- Ga3AlN4 [P-43m, #215], uniaxial strain ε = -0.5% along [111]: PBE lattice constant a 4.507 Å, density 5.301 g/cm³, mean distance to the nearest neighbour 1.927 Å, shortest distance from N to its first shell of neighbours 1.902 Å, longest distance from N to its first shell of neighbours 1.968 Å, mean transverse strain 0.085 %
- wurtzite CdSe [P63mc], at 2 GPa: PBE theoretical band gap 0.62 eV [experiment: CdSe (P63mc) at ambient pressure: band gap 1.74 eV (300 K)]
- TiV2NbO8 [Pmmm, #47], uniaxial strain ε = -1.6% along [100]: SevenNet-l3i5 (machine-learned potential) volume 11.0 Å³/atom
- YNiSn2O7 [Cmme]: PBE+U magnetic moment 0.09 μB/atom